DFT results

compound  symmetry  case  functional  result
TiAg2  P6/mmm  -  r2SCAN, from the Fermi surface  average plasma frequency (r2SCAN) 4.77 eV
thorium lead antimonide ThPbSb  P4/nmm  -  r2SCAN+rVV10  formation enthalpy -0.70 eV/atom
zinc palladium oxide Zn2PdO3  P-4m2  -  HSE  calculated smallest direct gap 1.83 eV
Pd-Ga compound PdGa2  Fm-3m  -  r²SCAN  average volume per atom 17.3 Å3/atom
Ti-Ru-Os compound Ti4RuOs3  Im-3m  spin-orbit: if heavy  the bands' velocities (r2SCAN, with PBEsol's spin-orbit correction)  plasma energy ħω_p (r2SCAN) 4.00 eV
Ga4ON3  P-43m  -  r2SCAN, from the optical spectrum  Drude plasma frequency 4.16 eV
holmium iridium oxide Ho6IrO12  R-3  -  Boltzmann equation in r2SCAN  proportion of κL due to wave-like phonon tunnelling at 300 K (Boltzmann equation, r2SCAN) 8.21 %; average frequency-normalised phonon broadening at 300 K at the r2SCAN level 2.0 %
cesium zinc thallium germanide Cs6ZnTl6Ge6  R-3  (10-11) slab  r²SCAN  surface energy γ 0.14 J m-2